amorphous oxide of In and Ga in the atomic ratio 3:1, O atom (neighbours In at 2.07 Å (which has 6 O), In at 2.09 Å (6 O), In at 2.19 Å (6 O)), defect-free, quenched sample 8, 1 eV broadening, energy scale calibrated to ZnO's measured peak by r2SCAN with a full core hole (remark: not checked against measurements; a learned potential made the glass) → O K-edge XANES peak height (absolute cross section, peak 1 of 4) 0.83 Mb, X-ray absorption cross-section σ at the 2nd of 4 O K-edge peaks 0.74 Mb, absolute height of the 3rd of 4 oxygen K-edge absorption peaks 0.41 Mb, O K-edge absorption cross section at the 4th of 4 peaks 0.41 Mb
lone Ge ad-atom on Ag(100) by transition-state theory on RPBE with r2SCAN+rVV10's prefactor (remark: the same calculation in r2SCAN+rVV10 missed its lab check on barriers; the prefactor is assumed, and may be tenfold off) → atomic exchange rate per path, adatom with surface atom, at 25 °C 350000 s⁻¹, atomic exchange rate per path, adatom with surface atom, at 100 °C 8.8e+06 s⁻¹, atomic exchange rate per path, adatom with surface atom, at 250 °C 3.4e+08 s⁻¹, atomic exchange rate per path, adatom with surface atom, at 400 °C 2.6e+09 s⁻¹
rhombohedral perovskite LaAlO₃, Li_Al defect by r2SCAN meta-GGA → nearest-neighbour Li–O distance, charge state 0 1.84 Å, Δr(Li) from the lattice site, q = 0 0.24 Å, nearest-neighbour Li–O distance, charge state -1 1.94 Å, Δr(Li) from the lattice site, q = -1 0.06 Å, nearest-neighbour Li–O distance, charge state -2 2.00 Å, Δr(Li) from the lattice site, q = -2 0.01 Å
amorphous In₃GaZn₂O₈ with an amorphous Al₂O₃ overlayer, O atom (bonded to 1 H at 1.00 Å, 1 Zn at 1.97 Å, 1 Ga at 2.02 Å and 1 In at 2.35 Å; bonded to the added H; 1.6 Å into the amorphous In3GaZn2O8 from the interface) at an O vacancy with added H (charge +3; 0.9 Å into the amorphous In3GaZn2O8 from the interface) in a stack by HSE06 ΔSCF (remark: atoms' shifts narrowly missed their lab check; one small model of the interface; includes a wider rearrangement of the stack; atoms move off their sites; the passivant doesn't stay bonded at the defect) → O 1s core-level shift relative to the same atom in the defect-free structure 2.66 eV
Zn diffusion along the coincidence interface of Rh(111) with N-terminated TiN(111), matched at 16:13 surface cells, rotated by 13.9°, TiN strained by -0.4% and -0.4% by r2SCAN meta-GGA (remark: this method missed its lab check; an idealized interface) → activation energy for diffusion along [1̄01] (including any defect formation energy) 2.02 eV, activation energy for diffusion along [12̄1] (including any defect formation energy) 2.02 eV, activation energy in the easiest direction minus the bulk value -1.46 eV, segregation-corrected activation energy difference, Q_gb + E_seg − Q_bulk (easiest direction) -1.84 eV
CO2 adsorbed on Rh(100) by rev-vdW-DF2 → shortest adsorbate-to-substrate O–Rh bond distance 2.12 Å, shortest adsorbate-to-substrate C–Rh bond distance 2.03 Å, maximum O-C bond length within the adsorbate 1.34 Å
CoSi₂ (space group #225), Fᵢ migration by r2SCAN + harmonic transition-state theory (remark: not checked against measurements; reaching this path from the most stable site may cost more) → log₁₀[D(100 °C)/(m² s⁻¹)] -29.6, log₁₀[D(400 °C)/(m² s⁻¹)] -19.7, log₁₀[D(800 °C)/(m² s⁻¹)] -15.2, Arrhenius activation energy E_a of diffusion at 400 °C 1.63 eV, log10 of the diffusion pre-exponential factor D_0 (m²/s) at 400 °C -7.5
NbC (space group #225), Auᵢ migration by r2SCAN meta-GGA (remark: not checked against measurements) → activation energy for migration in three dimensions 3.64 eV, transition-state solution energy of Au, highest saddle, vs. elemental bulk Au 12.26 eV, energy of the true interstitial relative to the lowest-energy configuration, in which it occupies a host site 1.77 eV, diffusion barrier between interstitial sites, excluding paths that rest on a host atom's site 1.87 eV
4H-SiC, Mg_Si-Si_C pair, on the quasi-cubic site of C and the quasi-cubic site of Si, net spin 0 μB at charge 0 and 1 μB at charge -1 by r2SCAN meta-GGA → generalised configuration coordinate offset ΔQ between the 0 and -1 charge states 1.08 amu^½ Å, ΔR_max between charge states 0 and -1 0.14 Å
reaction Al(N(CH3)2)(dmap)* → Al(N(CH3)2)* + dmap* on Al/Cu-terminated η2-CuAl(001) (axes b < c < a), dmap: 1-dimethylamino-2-propoxide by rev-vdW-DF2 (remark: this method puts whole depositions too far uphill) → reaction energy at infinite separation of the adsorbed species 0.39 eV
bare InP(110), In atom (in C2H6In; bonded to 2 C, and to P and In of the surface) of reacted InMe3 (split into C2H6In (on In and P) and CH3 (on P)), coverage 0.68 per nm² by PBEsol ΔSCF on r2SCAN+rVV10 geometries (remark: not checked against measurements; other products may be lower) → In 3d5/2 core-level shift vs. In bonded to 3 C in gas-phase TMIn -2.02 eV
amorphous oxide of In and Ga in the atomic ratio 1:5, O atom (bonded to 1 In and 2 Ga; 2.90 Å from the defect) at an O vacancy holding two H (charge +2; as one H on metal and a hydroxyl; the missing O was bonded to 1 In and 2 Ga; nearest metals Ga at 1.8 Å, Ga at 1.9 Å, In at 2.5 Å, Ga at 3.2 Å and Ga at 3.6 Å) by r2SCAN meta-GGA (remark: not checked against measurements; a learned potential made the glass; without the cell's charged background, about 0.2 eV higher per unit of positive charge; with the core hole its sign may differ) → O 1s binding energy shift in the initial-state approximation, relative to the O mean in the pristine film -0.05 eV, O 1s BE shift (initial state only, same atom, defective minus pristine) 0.28 eV
Si(100)-(2×1) surface with every surface dimer terminated by one Br per atom, etch step (*Si)2SiBr2 + Br(g) → (*Si)SiBr3 + *Si• (Br• breaking the Si-Si back bond; once the site has reacted with 1 Br2), 1.18 nm² cell by RPBE//r2SCAN+rVV10 (remark: r2SCAN+rVV10 missed its lab check on barriers; includes the strain of a crowded layer; its electronic state is in doubt; one ligand starts as a bridge to another atom; semilocal DFT tends to lower or remove radicals' barriers) → overall activation barrier (maximum energy increase from any state to a subsequent one) 1.01 eV
amorphous oxide of In and Ga in the atomic ratio 1:1, In atom (bonded to 5 O; 3.51 Å from the defect) at interstitial H (charge -1; as a hydroxyl; nearest metals Ga at 2.3 Å, Ga at 2.6 Å, In at 2.6 Å, In at 2.9 Å and Ga at 3.1 Å) by HSE06 on r2SCAN geometries (remark: such values missed their lab check, which had only other elements; a learned potential made the glass; metals trap two of the electrons, and in HSE06 such forms are almost never as stable as charge +1; includes a lasting rearrangement of the glass) → ¹¹⁵In NMR quadrupolar coupling parameter C_Q 281 MHz
SiHCl(NH₂)₂ + NH₃ → SiH(NH₂)₃ + HCl (gas-phase protonolysis) by ωB97X-D3(BJ) → ΔS_TS (298 K, 1 bar, singlet, step 2 of 2, vs. separated reactants) -159.9 J/(mol K), ZPE correction to the TS enthalpy relative to the isolated reactants (singlet surface, step 2 of 2) -2.8 kJ/mol
amorphous Ga-Zn oxide (Ga:Zn = 1:1), Zn atom (bonded to 4 O; 3.51 Å from the defect) at interstitial H (charge -1; as H on metal; nearest metals Zn at 1.7 Å, Zn at 1.7 Å, Ga at 3.1 Å, Ga at 3.2 Å and Ga at 3.4 Å) by HSE06 on r2SCAN geometries (remark: such values missed their lab check; a learned potential made the glass; usually not the lowest form at this charge) → ⁶⁷Zn quadrupole coupling C_Q (eQV_zz/h) 23.8 MHz
reaction Ru(cymene)(chd)* → Ru(cymene)* + chd* on Ru(0001) precovered with 3.8 NH per nm², 1.59 nm² cell, chd: 1,3-cyclohexadiene, cymene: p-cymene by harmonic transition-state theory on r2SCAN+rVV10//rev-vdW-DF2 (remark: the same calculation in rev-vdW-DF2 missed its lab check on clean surfaces' barriers; the path may rise further; only an estimate, as no saddle converged; may be too fast, as any rise to the separated fragments isn't counted) → log10 of the forward rate constant in s⁻¹ at 200 °C 2.4, log10 of the forward rate constant in s⁻¹ at 300 °C 4.2, log10 of the forward rate constant in s⁻¹ at 400 °C 5.5
β-Si₃N₄(0001) covered with NH₂ (6.0 nm⁻²) and NH (6.0 nm⁻²), band of the skeletal bend at C bonded to three C and Ru (2 modes per cell) at the reacting site after the step Ru(dmbd)(CO)3 → Ru(dmbd)(CO)2* + CO (dmbd = 2,3-dimethylbutadiene), 1.5 nm² cell by r2SCAN+rVV10 (remark: such values missed their lab check in r2SCAN+rVV10; the product may have lower forms) → harmonic freq. (intensity-weighted avg.) 446 cm^-1, ν̃_harm with H replaced by ²H 398 cm^-1
Si-rich a-SiN:H with 13 at.% H (Si₅₂N₅₆H₁₆ model), reaction Si-Si + HCl → Si-Cl + H-Si of one molecule with one Si-Si bond, at one 2.6 Å bond picked for a low product, with the attacked Si bonded to 2 N and 2 Si, and the leaving Si to 1 N and 3 Si at angles of 109°, 112° and 126° to the bond, in the product by r2SCAN+rVV10 (remark: the glass is a bond-switching model; the molecule splits at another bond first) → net charge on the attacked Si by Bader partitioning 2.24 e, Bader charge of the leaving silicon 1.46 e, Bader charge q of the Cl from the incoming molecule -0.76 e, partial charge (Bader) on the transferred H -0.68 e
reaction MoH2Cp2* → MoH2(cyclo[CCHCHCHCH])(Cp)* + H* on Si-terminated tetragonal MoSi2(112) precovered with 4.8 CH3 per nm², 1.65 nm² cell by rev-vdW-DF2 → C–H distance in the transition state, breaking bond 1.26 Å, transition-state imaginary-mode wavenumber with immobile slab atoms, sign dropped 96 cm^-1, Q_ads^TS (Bader, net) -0.03 e, ZPE correction to E_a,fwd -0.12 eV
first transition state in the aqueous cleavage of the Si-Si bond of Si(OH)2-Si on an edge of a ten-atom cage cut from silicon and capped with H, as on a (100) face (a cluster model of silicon) by NH2O⁻, 3 further explicit waters, etchant at 1 mol/L, associative path; at this point: Si-O forms by ωB97M-V/SMD//B3LYP-D4 → Wiberg bond order (WBO) of the silicon–silicon bond to the leaving group 0.87, IAO-derived charge of the silicon center 1.17 e, IAO atomic charge on the departing Si atom -0.05 e, Si-O WBO (bond being formed) 0.15
α-cristobalite SiO₂(101) with 4.9 Q3 silanols (single Si-OH) per nm², reaction O-WF5* + AlEt3 → O-WEtF4* + AlEt2F (ligand swap with a co-reactant; following O-H* + WF6 → O-WF5* + HF; the grafted W is bonded to one O of the surface), 1.63 nm² cell by transition-state theory on rev-vdW-DF2//r2SCAN+rVV10 (remark: not checked against measurements; the products lie above the transition state) → log k (base 10, s⁻¹) referenced to the adsorbed state, T = 100 °C 5.1, log k (base 10, s⁻¹) referenced to the adsorbed state, T = 200 °C 6.5, log k (base 10, s⁻¹) referenced to the adsorbed state, T = 300 °C 7.4, log k (base 10, s⁻¹) referenced to the adsorbed state, T = 400 °C 8.1
gaseous PdCl2(cod), name: dichloro(1,5-cyclooctadiene)palladium by binary-encounter-Bethe (BEB) theory on Hartree-Fock orbitals with an ωB97M-V threshold (remark: not checked against measurements) → k_iz (Maxwellian, T_e = 2 eV) 8.5e-16 m³/s, k_iz (Maxwellian, T_e = 3 eV) 6.4e-15 m³/s, k_iz (Maxwellian, T_e = 5 eV) 3.9e-14 m³/s, k_iz (Maxwellian, T_e = 10 eV) 2e-13 m³/s
unsupported 6-cation-layer (111) slab cleaved from ferroelectric o-HfO₂ (Pca21), polar axis c, with 1 × (OH⁻ added on the positive face and H⁺ added on the negative face), doped with 1 Si for Hf per 45 Å² cell, dopants in the outermost cation layer at the polarization's negative face by r2SCAN on r2SCAN+rVV10 geometries (remark: the same calculation in r2SCAN+rVV10 missed its lab check; includes a lasting rearrangement of the host) → segregation energy E_seg with respect to the middle of the film (negative values favor segregation) -1.330 eV per Si